Simulation summary

tantalum nitride (space group #189) by DFT (PBE) → lattice constant a 5.232 Å, lattice constant c 2.922 Å, density 14.02 g/cm³, mean distance to the nearest neighbour 2.094 Å, shortest distance between two atoms 2.053 Å [measured: a = 5.185, c = 2.908 Å (ε, hexagonal, powder, Debye-Scherrer X-ray diffraction), density = 14.1 g/cm³ (hexagonal, directly measured, not X-ray density)]
SiGe (space group R-3m), (11-20) surface, 7.9 Å film, hydrogen-capped by DFT (PBEsol) → electron affinity 3.4 eV
GaZr2 (space group #140), neutral vacancy on the zirconium sublattice (VZr), Zr-rich limit, 24-atom supercell by DFT (r2SCAN) (remark: doubtful: it includes the strain energy of another functional's geometry) → formation energy 3.7 eV
HgGa7As8 (space group #115), far configuration by DFT (PBE) → shortest distance between the two Hg atoms 5.877 Å
ZrHfGe2S8 (space group #89), nitrogen dopant on a sulfur site (NS), 6.25% N substitution by DFT (PBE) (remark: doubtful) → density of states within about 0.4 eV of the Fermi level 0.192 states/eV per atom
WMgSrBaO6 (space group #216), neutral strontium antisite on the tungsten site (SrW), supercell of 40 atoms by DFT (PBE) → net spin moment of the cell 4 μB, largest spin moment on one atom 0.449 μB
t-zirconium dioxide, (100) slab, 5.4 Å slab by hybrid DFT (HSE06) → calculated smallest direct gap 4.117 eV [measured: ZrO2 (tetragonal, P42/nmc): smallest direct gap = 5.87 eV (film, nanostructure, 5 nm layers in Al2O3 nanolaminate, Al2O3 absorption subtracted, optical transmission and reflection)]
D022 tantalum trialuminide, hafnium dopant on a tantalum site (HfTa), 1 out of 9 by DFT (PBEsol) → lattice constant a 3.839 Å, lattice constant c 8.542 Å, mean distance from the doped site to its 12 nearest neighbours 2.834 Å, change in volume per atom 0.876 %
CdPb3Te4 (space group #166), indium dopant on a cadmium site (InCd), 1 out of 4 by DFT (PBEsol) → calculated gap between filled and empty levels 0.000 eV
In3Se2S (space group #8), two-dimensional structure, 1 ML by vdW-DF-cx (remark: doubtful: it includes the strain energy of another functional's geometry) → formation energy -0.4 eV/atom
Ga2Al2AsSb3 (space group Pm), Pb substituting for Al (next to 1 As and 3 Sb), 25% Pb by DFT (r2SCAN) → lattice constant a 7.067 Å, lattice constant b 4.304 Å, lattice constant c 7.538 Å, mean distance from the doped site to its 4 nearest neighbours 2.882 Å, change in volume per atom 4.411 %
GaNi2Sb (space group #31), (100) slab, 3.7 Å slab by PET-OMat-S (machine-learned potential) → surface energy 0.9 J/m2